Calculations on TaNbMo6 [P4/mmm] with r2SCAN yield a lowest optical phonon at the zone centre (negative if imaginary) of 132.7 cm⁻¹.
With PET-MAD-S 1.6 (machine-learned potential), we obtain for HgP2 [I4122] a lowest optical phonon at the zone centre (negative if imaginary) of 34.96 cm⁻¹.
Calculations on TiNbZn [Imm2] with MACE-MPA-0 (machine-learned potential) (remark: doubtful: it relaxed to a cell whose proportions differ from the given one's by over 8%) yield a lowest optical phonon at the zone centre (negative if imaginary) of 141.8 cm⁻¹.
Calculations on LaZrPt2Ge2 [P-3m1] with SevenNet-l3i5 (machine-learned potential) yield a lowest optical phonon at the zone centre (negative if imaginary) of -56.63 cm⁻¹.
Calculations on BeAgVO4 [I-4] with PBEsol yield a lowest optical phonon at the zone centre (negative if imaginary) of 68.31 cm⁻¹, a mean electronic relative permittivity of 4.639, a long-wavelength refractive index (mean over directions) of 2.154 and a birefringence (extraordinary less ordinary index) of -0.280.
With PBEsol, we obtain for W2RuAl [I4/mmm] a lowest optical phonon at the zone centre (negative if imaginary) of 126.9 cm⁻¹.
With PBEsol, we obtain for CsAuZnTe2 [Cmme] a lowest optical phonon at the zone centre (negative if imaginary) of 18.49 cm⁻¹.
Calculations on ZrPtAl [P-62m] with WC (remark: doubtful: it relaxed to a cell whose proportions differ from the given one's by over 8%) yield a lowest optical phonon at the zone centre (negative if imaginary) of 87.24 cm⁻¹.
Calculations on CaLaYZn [I4/mmm] with PET-OMat-S (machine-learned potential) yield a lowest optical phonon at the zone centre (negative if imaginary) of 57.72 cm⁻¹.
With r2SCAN, we obtain for Ta10ZrV [C2/m] a lowest optical phonon at the zone centre (negative if imaginary) of 56.44 cm⁻¹.
Calculations on Cr2Co [Fd-3m] (-1.5% biaxial strain in the (111) plane, other dimensions held) with HSE06 yield a lowest optical phonon at the zone centre (negative if imaginary) of -245.4 cm⁻¹.
Calculations on Sc4As3Se [Cmmm] with r2SCAN yield a lowest optical phonon at the zone centre (negative if imaginary) of 108.9 cm⁻¹.
With rev-vdW-DF2, we obtain for cubic antiperovskite Ca3SnO (-0.75% equibiaxial strain in (111)) a lowest optical phonon at the zone centre (negative if imaginary) of 113.2 cm⁻¹.
With HSE12s, we obtain for A15 V3Ge a lowest optical phonon at the zone centre (negative if imaginary) of 129.5 cm⁻¹.
With MACE-MPA-0 (machine-learned potential), we obtain for TiCu4ZnAl2 [P4/mmm] a lowest optical phonon at the zone centre (negative if imaginary) of 80.13 cm⁻¹.
With HSE06, we obtain for TaNbCo3Cu [R3m] (+1.5% equibiaxial strain in (0001)) a lowest optical phonon at the zone centre (negative if imaginary) of -52.79 cm⁻¹.
Calculations on ZrMoGeS6 [P3m1] with r2SCAN+rVV10 yield a lowest optical phonon at the zone centre (negative if imaginary) of 28.85 cm⁻¹.
Calculations on RbK2ReO4 [I-4] (at 10 GPa) with r2SCAN yield a lowest optical phonon at the zone centre (negative if imaginary) of 104.9 cm⁻¹, a mean electronic relative permittivity of 3.299, a long-wavelength refractive index (mean over directions) of 1.816 and a birefringence (extraordinary less ordinary index) of -0.130.
With r2SCAN, we obtain for Ag2InF5 [Immm] a lowest optical phonon at the zone centre (negative if imaginary) of 59.55 cm⁻¹, a mean electronic relative permittivity of 2.819 and a long-wavelength refractive index (mean over directions) of 1.679.
With r2SCAN, we obtain for SrYIr4 [F-43m] a lowest optical phonon at the zone centre (negative if imaginary) of 60.65 cm⁻¹.
Calculations on IrPdAl4 [C2/m] with MACE-MPA-0 (machine-learned potential) yield a lowest optical phonon at the zone centre (negative if imaginary) of 59.48 cm⁻¹.
With PET-OMat-S+D3(BJ) (machine-learned potential), we obtain for C2INO [P-1] (under 8 GPa pressure) a lowest optical phonon at the zone centre (negative if imaginary) of 74.95 cm⁻¹.
With r2SCAN, we obtain for NiAg2 [I4/mmm] a lowest optical phonon at the zone centre (negative if imaginary) of 104.6 cm⁻¹.
Calculations on K2SrOsO6 [Fm-3m] with MACE-MPA-0 (machine-learned potential) yield a lowest optical phonon at the zone centre (negative if imaginary) of -57.49 cm⁻¹.